DFT results

Sr2HfZrO6 (Amm2) by GGA-PBE (remark: doubtful) => harmonic mean of the directional hole effective masses 1.478 m0